3C-silicon carbide, Te-on-C substitution (Te_C), q = +2, no scattering by free electrons or holes / PBEsol (partly with r²SCAN force constants) + T-matrix and Boltzmann transport (remark: the same calculation in r2SCAN missed its lab check on dopants that give free carriers; the defect's scattering is probably a little low; may not be converged in the phonon mesh) / lattice thermal conductivity at 300 K (1e17 defects/cm³): 477 W/(m K) / lattice thermal conductivity at 300 K (1e18 defects/cm³): 445 W/(m K) / lattice thermal conductivity at 300 K (1e19 defects/cm³): 343 W/(m K) / lattice thermal conductivity at 300 K (1e20 defects/cm³): 163 W/(m K)
single Ag adatom at a square-microfacet (A-type) step on the Co(0001) surface / transition-state theory on r²SCAN+rVV10 with RPBE's prefactor (remark: this method missed its lab check on barriers; only a scale, as the barrier is under 3 kT) / rate per path of hopping on the terrace (25 °C): 1.2e+11 s⁻¹ / rate per path of hopping on the terrace (100 °C): 1.7e+11 s⁻¹ / rate per path of hopping on the terrace (250 °C): 2.7e+11 s⁻¹ / rate per path of hopping on the terrace (400 °C): 3.4e+11 s⁻¹
the gas-phase dissociation TeH(OEt) → TeH + OEt / ωB97M-V//ωB97X-D3(BJ) (remark: not checked against measurements; a structure keeps a stray imaginary mode) / bond dissociation energy at 0 K: 1.92 eV
two-atom system of uncharged Ba and Au in free space, lowest-energy state found, ratio of the interatomic potential to the unscreened nuclear repulsion / scalar-relativistic r²SCAN (remark: not checked against measurements) / screening function (1.5 Å apart): 0.000882 / screening function (1.6 Å apart): 0.000598 / screening function (1.8 Å apart): 0.000249 / screening function (2 Å apart): 6.5e-05 / screening function (2.2 Å apart): -3.71e-05 / screening function (2.4 Å apart): -9.5e-05
tetragonal (P42/nmc) ZrO2 with S on 3.12% of the anion sites, fully relaxed Zr32O62S2 supercell / DFT-PBEsol (remark: the same calculation in r2SCAN+rVV10 missed its lab check; the tetragonal cell is distorted, and is tetragonal only on average; functionals disagree widely) / mean static permittivity (at fixed strain): 59.6 / lowest principal static permittivity (at fixed strain): 21.0 / middle principal static permittivity (at fixed strain): 53.8 / highest principal static permittivity (at fixed strain): 104.0
Si(001) 2×1 surface with the first layer replaced by Ge, without co-adsorbates, reaction SiH2Cl* → SiHCl* + H* (decomposition of an adsorbed fragment; the group's H moves to a surface Ge atom that is three or more bonds from its site, and its Si atom bonds to a surface Ge atom that is three or more bonds from its site) at the two atoms of one dimer (Ge-SiH2Cl and Ge-Cl), in-plane supercell area 2.36 nm² / r²SCAN+rVV10 (remark: a state with two lone dangling bonds may have a lower, spin-polarized form; other bonds change too) / zero-point correction to the reaction energy: -0.04 eV
(11-20) 180° domain boundary of R3c LiNbO3, Y-oriented 180° wall, strained biaxially by +2% normal to the polar axis / r²SCAN+rVV10 (remark: not checked against measurements) / theoretical band gap (of a single domain, on the supercell's k-mesh): 4.0 eV / theoretical band gap (with the walls, on the supercell's k-mesh): 3.5 eV / valence band edge relative to a single domain's: 0.06 eV / conduction band edge relative to a single domain's: -0.42 eV
bcc Mo symmetric tilt Σ9 (114)/[1-10] GB with P solute, 0.84 nm² per solute atom / DFT-r2SCAN (remark: this method missed its lab check) / segregation energy from a substitutional site in bulk Mo (negative if bound) (most stable site): -2.12 eV
gas-phase reaction Ag(NMe2) → AgH + MeN=CH2 / transition-state theory on CCSD(T)//PBE0-D3(BJ) (remark: not checked against measurements) / log10 of the high-pressure rate constant in s⁻¹ (200 °C): -3.5 / log10 of the high-pressure rate constant in s⁻¹ (300 °C): -0.5 / log10 of the high-pressure rate constant in s⁻¹ (400 °C): 1.6
gaseous Mo(PF3)⁻, quartet, anion of: (trifluorophosphine)molybdenum / ωB97M-V//ωB97X-D3(BJ) (remark: the doublet is spin-contaminated, so the true gap may differ much; a ground state's spin is unsure; spin-contaminated) / electronic energy of the doublet relative to the quartet: 0.26 eV
solid W(C6H9N2O)2O2 (C6H9N2O has SMILES CC(C)([O-])n1cccn1), molecular crystal, space group Cc, 2 formula units per primitive cell, hypothetical packing copied from the Mo analogue / r²SCAN+rVV10//rev-vdW-DF2 (remark: the same calculation in rev-vdW-DF2 missed its lab check on differences between like compounds) / static sublimation energy (no vibrations): 173.5 kJ/mol / sublimation enthalpy at 298 K (estimated as the static energy minus 2RT): 168.5 kJ/mol
gas-phase abstraction Ir(EtCp)(chd) + H → Ir(cyclo[C(CHCH3)CHCHCHCH])(chd) + H2, chd: 1,3-cyclohexadiene / transition-state theory with Eckart tunneling on PW6B95-D3(BJ)//ωB97X-D3(BJ) (remark: not checked against measurements) / log10 of the rate constant in cm³ molecule⁻¹ s⁻¹ (100 °C, high-pressure limit): -12.7 / log10 of the rate constant in cm³ molecule⁻¹ s⁻¹ (200 °C, high-pressure limit): -12.3 / log10 of the rate constant in cm³ molecule⁻¹ s⁻¹ (300 °C, high-pressure limit): -12.0 / log10 of the rate constant in cm³ molecule⁻¹ s⁻¹ (400 °C, high-pressure limit): -11.8